Sc4Ir3Zn in R-3m, 193Ir Mössbauer spectrum by r2SCAN meta-GGA => average isomer shift relative to Ir metal 1.57 mm/s